Task: estimate the RPBE result for the jump of one host Cu atom into a neighboring Cu vacancy in CuAl [C2/m] (2.62 Å jump with fractional vector 0.13, -0.5, -0.01, from the 4i Cu site whose nearest neighbor is Al at 2.38 Å to the 4i Cu site whose nearest neighbor is Al at 2.49 Å, cell with β = 125°) (remark: not checked against measurements).
Answer: migration energy E_m 1.14 eV and reverse migration barrier 1.00 eV

Q: What does HSE06 on r²SCAN geometries give for an O atom (bonded to 1 In, 1 Ga and 1 Zn; 2.63 Å from the defect) at interstitial H (charge -1; as H on metal; nearest metals In at 1.9 Å, In at 2.1 Å, In at 2.8 Å, In at 2.8 Å and Zn at 2.9 Å) in low-density a-InGaZnO4 (ρ = 4.75 g/cm³) (remark: such values missed their lab check; a learned potential made the glass; the structure isn't a minimum in HSE06; usually not the lowest form at this charge)?
A: The C_Q(¹⁷O) is 4.06 MHz.

Task: estimate the ωB97M-V/SMD//B3LYP-D4 with 12 explicit outer waters result for [HfCl3(H2O)5]⁺(aq) + Cl⁻(aq) ⇌ [HfCl4(H2O)2](aq) + 3 H2O (remark: this method missed its lab check; the method's mean absolute error on like measurements is 1.8 log units).
Answer: lg K for complex formation at 25 °C -0.8 and ΔG°_rxn(25 °C) 4.4 kJ mol⁻¹

Task: estimate the harmonic transition-state theory on r²SCAN+rVV10//rev-vdW-DF2 result for H–H bond breaking (H2* → 2 H*) on Ir(111) at an acac precoverage of 3.1 per nm² (1.61 nm² cell, acac: acetylacetonate) (remark: the same calculation in rev-vdW-DF2 missed its lab check on clean surfaces' barriers; an adsorbed state may be short-lived; only a state on top of the layer, and a chemisorbed one may have been missed; it may split as it lands; the layer has a lower arrangement that the search missed; the search may have missed a lower arrangement of the layer; no saddle, as the path falls straight to the products).
Answer: log10(k_f/s⁻¹) at 200 °C 13.0, log10(k_f/s⁻¹) at 300 °C 13.0 and log10(k_f/s⁻¹) at 400 °C 12.5